Simulation summary

1. 3C-carborundum, point defect Zn_{Si}, 3C polytype, charge -1, spin 1/2, about C3v symmetry, nucleus: C with 3 Si at 1.82 to 1.84 Å and 1 Zn at 2.01 Å, 3.36 Å from the atom with the most spin, mean of 3 alike: DD-PBE0 on HSE06 geometries isotropic ¹³C hyperfine coupling constant 4.16 MHz, b(¹³C) (where A∥ = a + 2b) 5.14 MHz, ∫(ρ↑ − ρ↓) dV over the atom's Voronoi cell 0.047 electrons